Simulation summary

| crystal | space group | method | remark | mixing enthalpy with respect to Cmmm ScTaO4 and Cmmm ScNbO4 [meV atom⁻¹] |
|---|---|---|---|---|
| scandium tantalum niobium oxide Sc2TaNbO8 | Immm | MS-PBEl | doubtful: the cell and its end members may not have kept one structure | -0.003 |